First-principles data

## free-standing (101) slab of polar orthorhombic (Pca21) Hf0.5Zr0.5O2 with 8 cation layers, polar c axis, alternating Hf/Zr planes, F⁻ and H⁺ added to the positive and negative faces respectively, 1 of each per 37 Å² surface cell
r²SCAN+rVV10 results
remark: not checked against measurements
effective coordination number CN_eff for cation plane 7, starting from the surface with positive polarization charge: 6.5
effective coordination number CN_eff for cation plane 8, starting from the surface with positive polarization charge: 5.0

## vacuum-separated HfO2 (110) slab containing 8 cation planes and constructed from the cubic structure (space group Fm-3m), 3 H2O adsorbed on each surface per 36 Å² cell
r²SCAN+rVV10 results
remark: not checked against measurements; the film left that phase as it relaxed, and what it became depends on the search; some molecules are loosely bound and turn easily; sensitive to the arrangement of H
effective coordination number (ECN) in cation layer 7, counting from the face with higher E_vac: 6.6
effective coordination number (ECN) in cation layer 8, counting from the face with higher E_vac: 6.7

## free-standing (011) slab of polar orthorhombic (Pca21) ZrO2 with 8 cation layers, polar axis c, with 1 × (O added as a peroxide) on each face per 38 Å² cell, faces named by its polarization as cut
r²SCAN+rVV10 results
remark: not checked against measurements; the film left that phase as it relaxed, and what it became depends on the search
effective coordination number CN_eff for cation plane 7, starting from the surface with positive polarization charge: 6.9
effective coordination number CN_eff for cation plane 8, starting from the surface with positive polarization charge: 5.8